Calculated properties

Formula, Case, Method, Remark, Initial-state O 1s binding-energy shift (relative to its element's mean in the defect-free film) [eV], Initial-state O 1s binding-energy shift (relative to the same atom without the defect) [eV]
amorphous InGaZnO4, "O atom (bonded to 1 Ga and 2 Zn; to 2 Ga and 2 Zn without the defect; 3.08 Å from the defect) at an O vacancy holding one H (charge -1; as H on metal; the missing O was bonded to 1 Ga and 3 Zn; nearest metals Zn at 1.8 Å, Zn at 1.9 Å, Zn at 2.0 Å, Ga at 3.0 Å and In at 3.3 Å)", DFT (r2SCAN), "not checked against measurements; a learned potential made the glass; it may ionize in a larger cell; metals trap two of the electrons, and in HSE06 such forms are almost never as stable as charge +1; without the cell's charged background, about 0.2 eV higher per unit of positive charge; with the core hole its sign may differ", -0.52, -0.69